First-principles data

crystal	symmetry	system	method	result
GeSi2O6	C222	+1% biaxial strain in the (001) plane	LDA	largest O–ligand distance in the first coordination shell 1.722 Å; lattice strain perpendicular to the (001) planes -1.268 %
ZrSSe	-	2D slab	MS2	calculated minimum vertical band gap 1.574 eV
ordered PbZr0.5Hf0.5O3	P4/mmm	-	HSE06@PBE	calculated minimum vertical band gap 3.511 eV
hafnium tin oxide Hf3SnO8	P-43m	-	PBE	Hill-averaged Poisson ratio 0.414; longitudinal wave velocity of the polycrystalline aggregate 5.338 km/s; polycrystalline shear wave velocity 2.046 km/s; θD^el 308.5 K